Simulation summary

Al(acac)I2 adsorbed on Al-terminated NiAl(100), acac: acetylacetonate; rev-vdW-DF2; longest C-O bond length within the adsorbate: 1.51 Å; longest Al-I bond length within the adsorbate: 2.94 Å
Ru(acac)(CO)2 adsorbed on Al/Ru-terminated RuAl(110), acac: acetylacetonate; rev-vdW-DF2; longest C-O bond length within the adsorbate: 1.34 Å; longest Ru-C bond length within the adsorbate: 2.04 Å